First-principles data

At the DFT-PBEsol level, CsLuC2O6 in C2/c (at 10 GPa) shows a density of 5.899 g/cm³, a mean distance to the closest neighbouring atom of 1.522 Å, a shortest center-to-vertex distance in the O coordination polyhedron of 1.267 Å, a longest O–X distance (X = first-shell neighbor) of 1.307 Å and a dilatation ΔV/V of -20.11 %.

According to DFT-PBEsol, ordered Ba0.5Ca0.5TiO3 in Cmcm has a density of 5.130 g/cm³, a mean distance to the closest neighbouring atom of 2.091 Å, a unit cell dimension a of 7.838 Å, a lattice parameter b of 7.823 Å, a cell parameter along the c axis of 7.795 Å and an average Ba-site bond length (10 nearest neighbors) of 2.751 Å.